First-principles data

Compound & Space group & Case & Method & Remark & Hole conductivity effective mass (directional harmonic mean) [m_0] \\
\hline
barium zirconium titanium oxide Ba3ZrTi2O9 & Pmm2 & pressurized to 3 GPa & r2SCAN & doubtful & 1.322 \\